Calculated properties

According to DFT (r2SCAN), a (11-20) slab of rhombohedral ordered Mg0.25Hg0.75S0.75Se0.25 (R3m) (thickness t = 6.3 Å) has an ionization energy of 5.8 eV. According to r²SCAN+SOC, a (101) slab of tetragonal VMo2B2 (P4/mbm) (thickness t = 9.6 Å) has an electronic density of states near the Fermi level (within about 0.2 eV) of 0.508 states/eV per atom.